Simulation summary

When BeCaO2 (space group P3_121) (temperature: 300, grain: 20) is calculated with Boltzmann equation in r²SCAN, the mean lattice thermal conductivity at 300 K by the Boltzmann equation in r2SCAN is 9.37 W/(m K), the lattice thermal conductivity in its worst direction at 300 K by the Boltzmann equation in r2SCAN is 8.77 W/(m K), the ratio of the best direction's lattice thermal conductivity to the worst's at 300 K by the Boltzmann equation in r2SCAN is 1.20, the mean width of the phonons, as a share of their frequency, at 300 K by the Boltzmann equation in r2SCAN is 1.65 %, the share of the lattice thermal conductivity that is tunnelling between modes at 300 K by the Boltzmann equation in r2SCAN is 5.07 % and the mean lattice thermal conductivity in r2SCAN at 300 K in grains of 20 nm is 3.6 W/(m K).
When CaYAlO4 (space group I4mm) is calculated with r2SCAN meta-GGA, the bulk modulus is 180 GPa.